DFT results

Q: What does HSE06 give for BaCaSi (Pnma)?
A: The calculated min. direct gap is 0.67 eV.

Task: estimate the HSE06 result for Na3Pr2YO6 (Fddd) (remark: 4f levels left out).
Answer: calculated min. direct gap 5.29 eV

Task: estimate the r2SCAN result for NaZn2BeGaSe5 (P212121).
Answer: calculated min. direct gap 2.28 eV

Q: What does PBE0 give for ordered Ba0.5Ca0.5O2 (P-1, No. 2) (nonmagnetic calculation)?
A: The calculated min. direct gap is 5.73 eV and the crystal density is 4.49 g/cc.

Task: estimate the HSE06 result for PbZrO3 (lead(II) zirconate) (Pbam, No. 55).
Answer: calculated min. direct gap 3.86 eV

Q: What does HSE06 give for GaSnSbO6 (P4_2nm, No. 102)?
A: The calculated min. direct gap is 3.03 eV.

Task: estimate the HSE06 result for Ce7Y2Pt2Pa2O24 (Immm, No. 71).
Answer: calculated min. direct gap 2.31 eV

Q: What does HSE06 give for Ge3SiO8 (Cmmm)?
A: The calculated min. direct gap is 4.44 eV and the calculated Eg^SOC is 4.44 eV.

Task: estimate the HSE06 result for CaZn3Ti4O12 (Im-3, No. 204).
Answer: calculated min. direct gap 3.62 eV

Task: estimate the HSE06 result for CuAlGeSiP4 (Pc, No. 7).
Answer: calculated min. direct gap 1.76 eV and calculated Eg^SOC 1.32 eV

Task: estimate the HSE06 result for bixbyite-type bismuth sesquioxide.
Answer: calculated min. direct gap 2.71 eV, crystal density 9.08 g/cc and energy relative to competing phases 129 meV atom⁻¹
In the lab, Bi2O3 (monoclinic, P21/c) shows a density of 9.04 g/cm³. In the lab, Bi2O3 (β, tetragonal, P-421c) shows a band gap of 2.58 eV.

Task: estimate the r2SCAN result for NbMoS3 (P6_322, No. 182).
Answer: calculated min. direct gap 0.10 eV